Calculations on ScPb₂AsS₆ [Fm-3m] with r2SCAN meta-GGA yield a computed band gap of 0.00 eV. With DFT (PBEsol), we obtain for In₂GaAl₃N₆ [Cm] ([100]–[010] shear strain: +1.5%) an energy relative to the unstrained cell of 0.687 meV/atom and a shear stress of 1.211 GPa. With SevenNet-0 (machine-learned potential), we obtain for CdHgZn2S4 [P3m1] (+2.4% biaxial strain in the (0001) plane) a lowest optical phonon at the zone centre (negative if imaginary) of 31.58 cm⁻¹. With r2SCAN+D3(BJ), we obtain for Hf₄N₃ [I4/mmm] a density of states within about 0.2 eV of the Fermi level of 0.416 states/eV per atom. With DFT (PBEsol), we obtain for TiMoSeS [P3m1] (uniaxial strain ∥ [11-20]: +0.75%) a volume of 15.2 Å³ per atom. Calculations on AuAgCd₂ [Fm-3m] with DFT (PBEsol) yield a bulk modulus of 109 GPa. With PBE+D3(BJ), we obtain for TiS₂ [P-3m1] (ε_biax = +1.5% in the (0001) plane, all other strains zero) (remark: doubtful) a density of states within about 0.2 eV of the Fermi level of 0.153 states/eV per atom. Calculations on ordered Ge₁.₅Si₁.₅N₄ [Pm] (+3% equibiaxial strain in (100)) with DFT (PBE) yield a volume of 12.2 Å³ per atom. Calculations on YGa6InN8 [C2/m] (at 12 GPa) with PET-OMat-S (machine-learned potential) yield a volume of 10.4 Å³ per atom. With r2SCAN meta-GGA, we obtain for HfMoN₂ [P-6m2] (remark: doubtful) a mean Fermi velocity of 2.714 10⁵ m/s. With BLYP, we obtain for ordered Cd₀.₅Zn₀.₅Te [P3m1] (+1% equibiaxial strain in (0001)) a mean electron mass of 0.04 electron masses. Calculations on ordered Ga₀.₇₅Al₀.₂₅As [Cm] (+0.5% equibiaxial strain in (001)) with MACE-MPA-0 (machine-learned potential) yield an energy relative to the unstrained cell of 0.401 meV/atom and a mean in-plane stress, positive in tension of 0.541 GPa. Calculations on H2GeMoO6 [R-3] (on the lattice of H2SnMoO6) with DFT (PBE) yield a computed smallest direct gap of 1.619 eV. Calculations on Li₂TaAsO₆ [P4/m] with DFT (PBE) yield a shear modulus (Hill average) of 114.1 GPa, a Young's modulus (Hill average) of 277.5 GPa, an elastic constant C11 of 277.5 GPa, an elastic constant C12 of 121.3 GPa, an elastic constant C13 of 61.78 GPa and an elastic constant C33 of 431.8 GPa. With DFT (PBE), we obtain for a sheet of HfSn2Te3S2Se (-0.5% biaxial strain in its plane) a work function of 5.43 eV. With r2SCAN meta-GGA, we obtain for MoReS4 [P-6m2] a density of states within about 0.2 eV of the Fermi level of 0.559 states/eV per atom. With DFT (PBE), we obtain for CuO [P42/mmc] (-1% uniaxial strain along [100]) a density of states within about 0.2 eV of the Fermi level of 0.565 states/eV per atom, a mean Fermi velocity of 2.911 10⁵ m/s, an energy relative to the unstrained cell of 0.716 meV/atom and a uniaxial stress, positive in tension of -1.522 GPa. Calculations on Ge₂Ga₂S₅ [P-3m1] with rev-vdW-DF2 yield an energy of formation of -0.51 eV per atom. With HSE06@PBE, we obtain for a free-standing 2D crystal of Sb₂Se₃ a computed smallest direct gap of 1.212 eV. Calculations on VSnS₄ [P2/m] with PBE+D3(BJ) yield a shortest distance from V to its first shell of neighbours of 2.366 Å and a longest distance from V to its first shell of neighbours of 2.393 Å. With GFN1-xTB (tight binding), we obtain for ordered Sn₀.₂₅Si₀.₂₅Ge₀.₅ [C2/m] (+1% equibiaxial strain in (001)) an energy relative to the unstrained cell of 1.740 meV/atom and a mean in-plane stress, positive in tension of 1.085 GPa. Calculations on InGa₂Al₂Sb₅ [R3m] (ε_biax = +2% in the (0001) plane, all other strains zero) with DFT-LDA yield a computed band gap of 0.00 eV. With CHGNet 0.3.0 (machine-learned potential), we obtain for Pb₂HfTiO₆ [I4mm] (under 5 GPa) a volume of 13.2 Å³ per atom. Calculations on Ge7Sn [P3m1] with GFN1-xTB (tight binding) yield a lowest optical phonon at the zone centre (negative if imaginary) of 31.22 cm⁻¹.